Calculated properties

Task: estimate the TASK result for a Ga vacancy with 2 added H near the amorphous Al$_{2}$O$_{3}$/amorphous InGaZnO$_{4}$ interface (at a depth of 2.2 Å in amorphous InGaZnO$_{4}$ from interface 1) (remark: one site in one model; one charge is only metastable; the glass itself may hold the carrier; includes a wider rearrangement of the stack; the same calculation in HSE06 missed its lab check).
Answer: thermodynamic transition level ε(+2/+1) relative to the valence band maximum of amorphous InGaZnO$_{4}$ -0.56 eV

Task: estimate the DFT-r2SCAN result for the Zn_Si substitutional defect near the amorphous SiO$_{2}$–amorphous InGaZnO$_{4}$ interface, model 2 (z = 1.6 Å into a-SiO$_{2}$ (z = 0 at interface 2), bonding neighbors: 4 O) (remark: one site in one model; includes a wider rearrangement of the stack; involves a charge at which the stack's own anions bond to each other; not converged with the cell's size; the same calculation in HSE06 missed its lab check).
Answer: thermodynamic transition level ε(+1/-2) relative to the valence band maximum of amorphous InGaZnO$_{4}$ 0.39 eV

Q: What does DFT-HSE06 give for C_O + H near the interface of amorphous HfO$_{2}$ on amorphous InGaZnO$_{4}$ (at a depth of 3.1 Å in amorphous InGaZnO$_{4}$ from interface 1) (remark: one site in one model; a metastable level; the glass itself may hold the carrier; the passivant doesn't stay bonded at the defect; includes a wider rearrangement of the stack; an unsure charge correction; its depth differs with its charge; this method missed its lab check)?
A: The thermodynamic transition level ε(+6/+5) relative to the valence band maximum of amorphous InGaZnO$_{4}$ is 0.66 eV.